Calculated properties

Formula; Symmetry; Theory; Result
K3GdSb2O6; P-3m1; r2SCAN; "electron mass (in the ab plane) 0.72 m_e; electron mass (along c) 1.1 m_e"
VTa2Ca2O8; C2/c, No. 15; r2SCAN+U; "electrons per atom (filled shells, Ta 5d) 2.4; band centre from the valence band top (filled shells, Ta 5d) -6.09 eV; electrons per atom (filled shells, V 3d) 3.4; band centre from the valence band top (filled shells, V 3d) -0.80 eV; electrons per atom (filled shells, O 2p) 5.0; band centre from the valence band top (filled shells, O 2p) -4.76 eV"
Cd3Gd; P6_3/mmc, No. 194; r2SCAN; "states at the Fermi level per eV per atom of its element (Gd 5d) 1.05; states at the Fermi level per eV per atom of its element (Gd 4f) 0.029; states at the Fermi level per eV per atom of its element (Cd 4d) 0.010"
W2GdTlO8; C2/c, No. 15; r2SCAN; sizes of spin moments (with spin-orbit coupling, Gd) 6.85 μB
GaAu2Ag2Mg; Pmc2_1, No. 26; r2SCAN; "reflectance (450 nm) 71 %; reflectance (550 nm) 75 %; reflectance (633 nm) 80 %; reflectance (650 nm) 80 %"
NpPbLiCl6; P-31c, No. 163; r2SCAN+U; "mean Bader basin volume (Li) 3.8 Å³; mean Bader basin volume (Pb) 24.8 Å³; mean Bader basin volume (Np) 21.2 Å³; mean Bader basin volume (Cl) 33.7 Å³"
YCu4Al8Si; I4/mmm; r2SCAN; mean interband ε2 from 800 to 2500 nm 33
C2H12N6O6S2Zn; Fdd2, No. 43; r2SCAN+rVV10; mean electron effective mass 1.60 m_e
Cu7P12S9Cl7; P6_3mc, No. 186; r2SCAN; "nearest neighbours (P–S) 2.08 Å; nearest neighbours (Cu–P) 2.13 Å; nearest neighbours (Cu–Cl) 2.26 Å"
AgSc2La; P4mm, No. 99; r2SCAN; "mean Bader charge (La) 0.57 e; mean Bader charge (Ag) -1.54 e"
InPd8Mn2; C2/m, No. 12; r2SCAN; "states at the Fermi level per eV per atom of its element (Mn 3d) 0.11; states at the Fermi level per eV per atom of its element (Pd 4d) 0.23; states at the Fermi level per eV per atom of its element (In 5s) 0.074; states at the Fermi level per eV per atom of its element (In 5p) 0.32"
PmNd2Rb3S6; C2/m, No. 12; r2SCAN+rVV10; "electron mass (along a) 0.50 m_e; electron mass (along b) 0.50 m_e; electron mass (normal to the ab plane) 0.70 m_e"
Au2CuMn; P4/mmm, No. 123; r2SCAN; "site moments (Mn) 4.19 μB; site moments (Au) 0.06 μB"
Ni2Ca3Si4O14; C2/c, No. 15; HSE06; calculated least direct gap 2.75 eV
FeCoPd2; Cm; r2SCAN; "site moments (Fe) 3.24 μB; site moments (Co) 2.14 μB"
NpEuO3; Pnma, No. 62; r2SCAN+U; "electrons per atom (filled shells, Eu 5d) 0.9; band centre from the valence band top (filled shells, Eu 5d) -5.09 eV; electrons per atom (filled shells, Eu 4f) 6.8; band centre from the valence band top (filled shells, Eu 4f) -0.13 eV; electrons per atom (filled shells, Np 6d) 1.4; band centre from the valence band top (filled shells, Np 6d) -5.68 eV"
C18H11N3O2; P1, No. 1; r2SCAN+rVV10; "nearest neighbours (C–H) 1.08 Å; nearest neighbours (C–N) 1.15 Å; nearest neighbours (O–N) 1.23 Å; nearest neighbours (C–C) 1.35 Å"
MgPSe2S; C2/m; r2SCAN+rVV10; "electron mass (along b) 0.44 m_e; electron mass (along a) 0.50 m_e; electron mass (normal to the ab plane) 3.3 m_e"
RbGaH2AsO4F3; C2/c; r2SCAN; "elastic constant (C11) 97.4 GPa; elastic constant (C12) 16.6 GPa; elastic constant (C13) 10.0 GPa; elastic constant (C22) 43.3 GPa; elastic constant (C23) 15.1 GPa; elastic constant (C33) 58.7 GPa"
Ga11AgBa; C2/m, No. 12; r2SCAN; "width of hyperbolic range 0.00 eV; mean interband ε2 from 800 to 2500 nm 90"
RuBaTl2F8; P2/m, No. 10; r2SCAN shifted to the HSE06 gap; "refractive index at long wavelengths 1.71; electronic permittivity 2.92; refractive index at 589 nm 1.74; birefringence at long wavelengths 0.088; birefringence at 589 nm 0.107; onset of direct absorption at 1 per μm 3.63 eV"
GdCsS2; R-3m, No. 166; r2SCAN+rVV10; "hole mass (in the ab plane) 0.79 m_e; hole mass (along c) 4.9 m_e"
C4H3Br3N2; P-1, No. 2; r2SCAN+rVV10 shifted to the HSE06 gap; "refractive index at long wavelengths 1.80; electronic permittivity 3.22; refractive index at 589 nm 1.83; birefringence at long wavelengths 0.205; birefringence at 589 nm 0.220; Abbe number 33"
VLaON; P4/nmm, No. 129; r2SCAN; "absorption of a small sphere in water (400 to 700 nm) 27 μm²/μm³; absorption of a small sphere in water (700 to 1350 nm) 8.7 μm²/μm³"
AlCo2Zr2; P4/mbm, No. 127; r2SCAN; states at the Fermi level 0.79 per eV per atom
Pu2UN4; Pbam, No. 55; r2SCAN; calculated band gap 0.0 eV
PtIrLaP2; P4/nmm, No. 129; HSE06; calculated band gap 0.0 eV
Ag2Y2GeSi; P-6m2, No. 187; r2SCAN; "electrons per atom (filled shells, Ge 4p) 3.5; band centre from the Fermi level (filled shells, Ge 4p) -2.63 eV; electrons per atom (filled shells, Si 3p) 3.4; band centre from the Fermi level (filled shells, Si 3p) -2.62 eV"
IrLa2CaO6; P2_1/c, No. 14; r2SCAN; "effective density of valence states at 300 K 4.8e+20 per cm³; distance to the next valence band of its spin 0.00 eV; distance to the valence top of the other spin 0.17 eV"
UBa2Li2O6; R-3m, No. 166; r2SCAN shifted to the HSE06 gap + spin-orbit coupling; "refractive index at long wavelengths 1.90; electronic permittivity 3.63; refractive index at 589 nm 1.94; birefringence at long wavelengths 0.072; birefringence at 589 nm 0.077; Abbe number 37"
C3H4CdIN3S; P2_1/c, No. 14; r2SCAN+rVV10; "electrons per atom (filled shells, H 1s) 0.7; band centre from the valence band top (filled shells, H 1s) -5.96 eV; electrons per atom (filled shells, S 3p) 4.5; band centre from the valence band top (filled shells, S 3p) -1.73 eV; electrons per atom (filled shells, I 5p) 5.6; band centre from the valence band top (filled shells, I 5p) -0.72 eV"
Zn3Pt2Sr3; Cmcm, No. 63; r2SCAN; calculated band gap with spin-orbit coupling 0.00 eV